[r2SCAN molecular dynamics] amorphous SiO2 surface with a free OH density of 1.4 nm⁻², one impact of a neutral 5 eV F atom, incident along the normal, aimed at a point 0.1 Å from the highest Si atom, on a line that passes 1.28 Å from O at the top and 1.96 Å from H 0.1 Å above the top, slab at 0 K (remark: not checked against measurements; the total energy wasn't well conserved; one trajectory, not a mean; a learned potential made the glass): kinetic energy of the OH ejected from the front = 0.31 eV, rotational and vibrational kinetic energy of the OH ejected from the front (as it comes clear) = 0.01 eV